Computed values

cubic calcium fluoride CaF2 (space group Fm-3m, No. 225), point defect Bi_Ca, 1-in-8 replacement | PBEsol | total spin magnetic moment of the cell 1 μB | max. atomic spin moment ms 0.295 μB
orthorhombic chromium nickel germanide CrNiGe (space group Cmcm, No. 63) | HSE06 | average DOS within approximately ±0.4 eV of the Fermi level 0.297 states/eV per atom | max. atomic spin moment ms 3.365 μB
V-Al compound V2Al3, (100) film, film thickness ~9 Å, {310}-oriented with respect to the parent cubic axes, Ga in place of the outermost Al | r2SCAN | average DOS within approximately ±0.2 eV of the Fermi level 0.684 states/eV per atom
La4Rh3 (space group I-43d), neutral Rh interstitial, 28-atom cell | HSE06 (remark: doubtful: the average over energy may be far from the value at the Fermi level itself, and can even change the other way) | average DOS within approximately ±0.4 eV of the Fermi level 0.469 states/eV per atom
monoclinic hafnium zirconium titanium telluride HfZrTiTe6 (space group Cm, No. 8) | r2SCAN+rVV10 | average DOS within approximately ±0.2 eV of the Fermi level 0.300 states/eV per atom
Mo-Ru compound MoRu6, (001) film, ≈12-Å-thick layer, film plane {210} in the underlying cubic frame | HISS | calculated bandgap energy 0.00 eV
β-As2Te3 (space group R-3m), sheet, 2 layers | rVV10 | ionisation energy 4.94 eV
monoclinic BaPbHgO2Br2 (space group Cm, No. 8), point defect Li_Hg, 1-in-4 replacement | r2SCAN+rVV10 | calculated largest eigenvalue gap in the neighborhood of the Fermi level 3.011 eV | calculated HOMO-LUMO energy gap ΔEHL 0.000 eV